First-principles data

Within LAK on r2SCAN geometries, an O atom (bonded to 3 In and 1 Zn; 3.47 Å from the defect) at interstitial H (charge -1; as a hydroxyl; nearest metals In at 2.4 Å, In at 2.5 Å, Zn at 2.6 Å, In at 2.7 Å and In at 2.8 Å) in amorphous In-Zn oxide (In:Zn = 2:1) (remark: such values missed their lab check; a learned potential made the glass; it may ionize in a larger cell; metals trap two of the electrons, and in HSE06 such forms are almost never as stable as charge +1; includes a lasting rearrangement of the glass) is found to have a quadrupole coupling C_Q of ¹⁷O of 2.60 MHz.
Within optB88-vdW on rev-vdW-DF2 geometries, an ordered monolayer of the phosphonic acid C11H26NO3P (R-PO(OH)2 → RPO3H* + ½ H2, R = 11-aminoundecyl) on bare Cu(100) substrate (3.94 molecules per nm², 1 per cell) (remark: this kind of calculation missed its lab check; such changes were mostly too negative; noisy by about 0.05 eV) is found to have a change in work function on coating of -2.37 eV.
a near-interface As dangling bond back-bonded to three Ga atoms in HfO2/GaAs(110) (1.2 Å into the GaAs from interface 2, the lower (110) face of GaAs against HfO2, total charge 0, reaction: As• + H2O → As-OH + H) was studied in DFT-HSE06 (remark: one path at one site in one model; the released atom ends up bonded, not free; an end point may not be fully relaxed; the end is hardly a minimum; not checked against measurements), where its energy of the final state relative to the neutral dangling bond alone and H2O in the gas equals 1.73 eV.
A Ga atom (neighbours O at 1.86, 1.89, 1.89 and 1.93 Å; H at 1.82 Å; nearest metal Zn at 2.87 Å; 1.82 Å from the defect) at an O vacancy with two H 3.6 and 3.9 Å away (charge +2; as one H on metal and a hydroxyl; the missing O was bonded to 1 In and 3 Zn; the metals nearest to the vacant site are Zn at 1.7 Å, Zn at 2.2 Å, Zn at 2.2 Å, In at 2.5 Å and Zn at 3.0 Å) in amorphous phase of In-Ga-Zn-O with 2:1:3 cation stoichiometry was studied in LAK on r2SCAN geometries (remark: such values missed their lab check; a learned potential made the glass), where its quadrupole coupling C_Q of ⁷¹Ga equals -9.6 MHz and its field-gradient asymmetry η equals 0.44.
Within DD-PBE0 on HSE06 geometries, La on the Hf site complexed with Cu at an interstitial site in monoclinic HfO2 (P2_1/c) (charge -1, spin 1/2, about C1 symmetry, nucleus: La with 7 O at 2.24 to 2.46 Å, part of the defect, 3.05 Å from the atom with the most spin) (remark: hardly checked against measurements for such a metal; this charge is never the stable one; the isotropic part lacks core polarization) is found to have an isotropic ¹³⁹La hyperfine coupling a of -5.07 MHz and an axial ¹³⁹La hyperfine coupling b (A∥ = a + 2b) of 0.27 MHz.
Vacancy-mediated migration of Os in Ag (Fm-3m) (on Ag's site, paired with a vacancy of Ag) was studied in PBEsol on r2SCAN geometries (remark: not checked against measurements), where its migration barrier (in all three dimensions) equals 1.68 eV, its top of the highest hop in which the guest moves (above the lowest guest-vacancy pair) equals 1.68 eV and its solute-vacancy binding energy (positive if they attract) equals 0.03 eV.
inward hopping of O atoms at the TiSi(210) surface with Si/Ti termination (axes b < c < a, 1.0 O atoms/nm², from its most stable site up to 2.15 Å deep to that 2.15 to 4.3 Å deep) was studied in rev-vdW-DF2 + harmonic transition-state theory (remark: not checked against measurements; a host atom moved far off its site), where its log10 of the rate constant in s⁻¹ (200 °C) equals -0.3, its log10 of the rate constant in s⁻¹ (300 °C) equals 2.0 and its log10 of the rate constant in s⁻¹ (400 °C) equals 3.6.
the gas-phase dissociation Hf(OMe)4(OMe2) → Hf(OMe)4 + Me2O was studied in PBE0-D3(BJ)//ωB97X-D3(BJ) (remark: not checked against measurements), where its bond dissociation energy at 0 K equals 0.40 eV.
A Cl atom (bonded to 3 Mo of the surface; one of 3 alike) of reacted SiMeCl3 (split into CH3Si (on Mo) and 3 × Cl (on Mo)) on bare Mo(110) (coverage 0.89 per nm²) was studied in r2SCAN+rVV10 (remark: other products may be lower), where its shortest bond length Cl-Mo (to the surface) equals 2.54 Å, its longest bond length Cl-Mo (to the surface) equals 2.55 Å and its height above the adsorbate-free surface's top heavy atom equals 1.9 Å.
One Ne atom in amorphous GeS2 (at one cell's bottleneck, in a ring of 9 Ge and 8 S atoms, centred 2.4 Å from the nearest atom of the undisturbed glass, closest contact Ne to S 2.84 Å) was studied in r2SCAN on r2SCAN+rVV10 geometries (remark: not checked against measurements; a learned potential made the glass; the top is approximate, as no saddle converged), where its barrier to permeation (highest point of the easiest path through the glass, relative to the free gas) equals 0.34 eV.
dissociation of adsorbed W(cyclo[CCHCHCHCHCH]) into W* and cyclo[CCHCHCHCHCH]* on W(110) was studied in r2SCAN+rVV10//rev-vdW-DF2 (remark: this method puts whole depositions too far uphill; an adsorbate's ring lies on the surface, and has nearly left its metal), where its reaction energy (each species adsorbed separately) equals 0.50 eV.
a Si dangling bond back-bonded to two C and one O near the SiO2/3C-SiC(001) interface (0.8 Å into the 3C-SiC from interface 2) was studied in DFT-HSE06 (remark: one site in one model; this method failed its lab check), where its transition level above valence band of 3C-SiC (+1/0) equals 1.85 eV.
Within DFT-r2SCAN, Y on the Al site complexed with a vacancy on the O sublattice in alpha-Al2O3 (R-3c) (net spin 1 μB at charge +1 and 0 μB at charge 0) (remark: such values missed their lab check) is found to have an emission width at 0 K (electron capture at charge +1) of 0.73 eV and an emission width at 0 K (hole capture at charge 0) of 0.75 eV.
Within LDA on r2SCAN+rVV10 geometries, the short-circuited Ta/o-Hf0.5Zr0.5O2/Ta heterostructure (polar Pca2_1 phase, all layers (001)-oriented) (8 cation planes thick, ordered alloy, bcc Ta strained to fit the film, abrupt single-domain model, polarization counted from cubic fluorite) (remark: not checked against measurements) is found to have an out-of-plane electric field in the film (negative if it opposes the polarization) of -1.4 MV/cm.
The N self-interstitial in w-AlN (charge -1, Cs symmetry, local vibrational mode: the only one, an asymmetric N-N-Al stretch) was studied in PBEsol at r2SCAN's lattice, where its harmonic wavenumber equals 1106 cm-1.
Within LAK ΔSCF on r2SCAN geometries, a Ga atom (neighbours O at 1.85, 1.86 and 1.88 Å; H at 1.55 Å; nearest metal Ga at 2.75 Å; 1.55 Å from the defect) at interstitial H (charge -1; as H on metal; nearest metals Ga at 1.5 Å, Ga at 2.5 Å, Ga at 2.8 Å, Ga at 2.9 Å and Ga at 2.9 Å) in amorphous gallium-zinc oxide (5:1 Ga:Zn) (remark: not checked against measurements; a learned potential made the glass; usually not the lowest form at this charge; includes a lasting rearrangement of the glass; without the cell's charged background, about 0.2 eV higher per unit of positive charge) is found to have a core-level Ga 2p binding-energy shift (relative to its element's mean in the defect-free film) of -0.35 eV.
S on O's site next to a vacancy of Ga in beta-Ga2O3 (C2/m) (on the Ga site with 4 O neighbours at a mean 1.84 Å and the O site with 3 Ga neighbours at a mean 1.87 Å, net spin 0 μB at charge +1 and 1 μB at charge 0) was studied in DFT-r2SCAN (remark: one charge is never the lowest (negative U); the same atoms are lower as another defect; it has rearranged away from the named sites; such values missed their lab check), where its relaxation energy (charge +1, from the geometry of charge 0) equals 2.24 eV, its Huang Rhys factor (charge +1, from the geometry of charge 0) equals 33, its effective phonon energy (charge +1, along the +1/0 configuration coordinate) equals 66 meV and its effective phonon energy (charge 0, along the +1/0 configuration coordinate) equals 39 meV.
Au on the Ti site in antiferrodistortive SrTiO3 (charge 0, spin 1/2, about C1 symmetry, nucleus: O with 1 Ti at 1.83 Å, 1 Au at 2.15 Å and 3 Sr at 2.56 to 2.80 Å, 2.15 Å from the atom with the most spin) was studied in DFT-HSE06 (remark: this charge is never the stable one; some of the distortion may be the host's own), where its isotropic ¹⁷O hyperfine coupling a equals -115 MHz, its axial ¹⁷O hyperfine coupling b (A∥ = a + 2b) equals -27.6 MHz, its quadrupole coupling eQVzz/h of ¹⁷O equals -4.20 MHz, its field-gradient asymmetry η equals 0.10, its net spin on the atom (in its Voronoi cell) equals 0.171 electrons and its net s spin on the atom (in its PAW sphere) equals 0.014 electrons.
Within DFT (LDA), europium-doped tetragonal ZrO2 (space group P42/nmc) with Eu on 6.25% of its cation sites and compensating vacancies on 1.56% of its O sites (stress-free, one quasi-random Zr30Eu2O63 cell) (remark: the same calculation in r2SCAN+rVV10 missed its lab check) is found to have an energy relative to the polar Pca21 phase of -22.3 meV per formula unit.
anatase TiO2 (I41/amd) with Ta on 3.12% of the Ti sites (9.1×10²⁰ cm⁻³) (periodic array of neutral dopants, at the undoped r2SCAN lattice) was studied in DFT-r2SCAN (remark: not checked against measurements), where its mean linear lattice strain if the cell were freed equals 0.144 %, its lattice strain along c if the cell were freed equals -0.073 %, its lattice strain perpendicular to c if the cell were freed equals 0.253 %, its linear lattice strain per dopant density equals 1.58 Å³ and its calculated change in the band gap from the dopants' lattice strain alone equals -0.018 eV.
A surface O atom (bonded to H and 2 Ti; level with the adsorbate-free surface's top heavy atom) beside reacted acetylacetone (enol) (split into C5H7O2 (on Ti) and H (on O)) on bare rutile TiO2(110) (coverage 0.87 per nm²) was studied in r2SCAN+rVV10 (remark: other products may be lower), where its bond length O-H equals 0.97 Å, its shortest bond length O-Ti equals 2.02 Å and its longest bond length O-Ti equals 2.03 Å.
Ru randomly substituted for Ni in NiSi (Pnma) (12.0 per 100 lattice sites, or 24% of the Ni sites) was studied in r2SCAN on PBEsol geometries (remark: a cell changed shape, which a film might not allow), where its rough share of the projected density of states at the Fermi level (on Ni) equals 58 %, its rough share of the projected density of states at the Fermi level (on Si) equals 13 % and its rough share of the projected density of states at the Fermi level (on Ru) equals 29 %.
A free-standing (110) nanofilm (thickness 1.09 nm) of Ru2Al3 (I4/mmm) (5 atomic layers) was studied in RPBE on rescaled r2SCAN geometries (remark: this method missed its lab check on elements' work functions), where its work function equals 4.44 eV.
Within optB86b-vdW on r2SCAN geometries, V in solid solution in ZrB2 (P6/mmm) (rich limits set by the pure elements or spontaneous vacancies, ignoring other compounds) (remark: not checked against measurements; may not be converged with the cell's size; this route is in doubt) is found to have an equilibrium activation energy of diffusion as an interstitial, from its most stable site (Zr-rich) of 8.98 eV and an equilibrium activation energy of diffusion as an interstitial, from its most stable site (B-rich) of 12.14 eV.